Computed values

intermetallic Y₂RuCo (110) surface in Fm3̄m, no. 225, 14.1 Å thick film | r2SCAN meta-GGA (remark: doubtful: the cells may be in different spin or electronic states, so their differences needn't come from the stated change) | surface energy: 1.7 J/m2
scandium titanium niobium germanide Sc₂TiNbGe₂ in P4̄m2, no. 115, (001) surface plane, 14.6 Å thick film | DFT (PBEsol) | surface energy: 1.1 J/m2
magnesium lead sulfide MgPb₆S₇ in C2/m, no. 12, (001) surface plane, 9.1 Å thick film | LAK (remark: doubtful: it includes the strain energy of another functional's geometry) | surface energy: 0.3 J/m2
intermetallic HoTl₃ (111) surface in Pm3̄m, no. 221, 8.1 Å thick film | PET-OMat-S (machine-learned potential) | surface energy: 0.6 J/m2